AlN(0001) with 75% of the top-layer Al atoms terminated by NH2 and 25% by NH3, etch step *Al + *NH2 + HF(g) + HF(g) → *Al-F + HF(g) + NH3(g) (HF turning NH2 into NH3, with a second HF as the proton's relay), simulation box with 1.00 nm² in-plane area by r²SCAN+rVV10 (remark: one edge is a state of the slab's back; the polar slab has an unscreened field) → E_HOMO (slab, before reaction, vs. vacuum) -5.24 eV, slab LUMO energy vs. vacuum before the reaction step -2.41 eV, slab HOMO energy vs. vacuum after reaction, with any gas-phase product removed -5.42 eV, vacuum-aligned lowest unoccupied level of the product slab, free of gaseous products -2.78 eV
amorphous Al2O3 with 7.2×10¹⁴ OH/cm², full inhibitor layer of butyltrihydroxysilane (bound by Si(nBu)(OH)3 + OH* → SiC4H11O3* + H2O), surface cell area 1.11 nm², 3.6 molecules nm⁻² by r²SCAN+rVV10 (remark: one patch of a glass that a learned potential made; sensitive to the site; the slab has a lower form) → highest occupied state of the slab referenced to the vacuum level -6.99 eV, lowest unoccupied level of the slab relative to vacuum -2.34 eV
β-Si3N4(0001) with a mixed termination of 6.0 NH2 nm⁻² and 6.0 NH nm⁻², etch step (*N)2(*NH)ZrF + H2O(g) → (*N)2ZrF(OH)···*NH2 (H2O adding across the Zr-N back bond (to *NH); Zr in place of the reacting Si atom; the site also has a dative bond to *NH), simulation box with 1.50 nm² in-plane area by r²SCAN+rVV10 → E_HOMO (slab, before reaction, vs. vacuum) -4.55 eV, slab LUMO energy vs. vacuum before the reaction step -0.72 eV, transition-state shift in the cell's outward dipole moment, referenced to the surface before the step -0.06 e Å
hydrogen-terminated silicon (111) with one Si-H bond per top-layer atom, etch step (*Si)Ge(OH)3 + HF(g) → *SiH + GeF(OH)3(g) (HF breaking the last Ge-Si back bond), simulation box with 1.15 nm² in-plane area by r²SCAN+rVV10 (remark: its k-points omit Γ, so the gap may be too wide) → E_HOMO (slab, before reaction, vs. vacuum) -5.17 eV, slab LUMO energy vs. vacuum before the reaction step -3.74 eV, slab HOMO energy vs. vacuum after reaction, with any gas-phase product removed -5.05 eV
low-cristobalite SiO2(101) carrying 4.9 single silanol (≡Si–OH) sites per nm², etch step (*O)SiF3 + HF(g) → *OH + SiF4(g) (HF breaking the last Si-O back bond), simulation box with 1.63 nm² in-plane area by r²SCAN+rVV10 → E_HOMO (slab, before reaction, vs. vacuum) -8.28 eV, slab LUMO energy vs. vacuum before the reaction step -1.60 eV, transition-state shift in the cell's outward dipole moment, referenced to the surface before the step -0.26 e Å
amorphous HfO2 with 6.7×10¹⁴ OH/cm², full inhibitor layer of ethanol (bound by EtOH + OH* → C2H5O* + H2O), surface cell area 1.19 nm², 5.9 molecules nm⁻² by r²SCAN+rVV10 (remark: one patch of a glass that a learned potential made) → highest occupied state of the slab referenced to the vacuum level -5.33 eV, lowest unoccupied level of the slab relative to vacuum -0.98 eV
fluorinated anatase TiO2(101), with 5.2 terminal F and 5.2 bridging F per nm², etch step *TiF2 + HCl(g) → *TiF2-Cl + H (on 1 F) (HCl splitting its H-Cl bond), 1.16 nm² cell by r²SCAN+rVV10 → E_HOMO (slab, before reaction, vs. vacuum) -9.69 eV, slab LUMO energy vs. vacuum before the reaction step -6.76 eV, transition-state shift in the cell's outward dipole moment, referenced to the surface before the step 0.12 e Å
hydrogen-terminated germanium (110) with one Ge-H bond per top-layer atom, etch step (*Ge)(*GeH)2GeH + HF(g) → (*GeH)2GeHF + *GeH (HF breaking the Ge-Ge back bond), simulation box with 1.36 nm² in-plane area by r²SCAN+rVV10 (remark: its k-points omit Γ, so the gap may be too wide) → E_HOMO (slab, before reaction, vs. vacuum) -4.97 eV, slab LUMO energy vs. vacuum before the reaction step -2.84 eV